formula & space group & case & theory & result \\
\hline
rhombohedral Ba-Co-Ir compound Ba2CoIr & R3m, #160 & - & r²SCAN with spin–orbit coupling & Ir orbital magnetic moment (spin quantization axis along c) -0.007 Bohr magnetons; μ_orb of Ir (spins ∥ a) 0.093 Bohr magnetons \\
Cr2NiIr & P4/mmm & 193Ir Mössbauer spectrum & r2SCAN meta-GGA & Ir quadrupole splitting -0.01 mm/s; Ir-site V_zz -0.054 ×10²¹ V/m²; Ir-site field-gradient asymmetry parameter 0.00 \\
Sr2LaAu & P4mm & 197Au Mössbauer spectrum & r2SCAN meta-GGA & Au quadrupole splitting -0.37 mm/s; Au-site V_zz -3.50 ×10²¹ V/m²; Au-site field-gradient asymmetry parameter 0.00 \\
V2CrIr9 & P4/mmm & - & r²SCAN with spin–orbit coupling & V orbital magnetic moment (spin quantization axis along c) -0.010 Bohr magnetons; μ_orb of V (spins ∥ a) -0.014 Bohr magnetons \\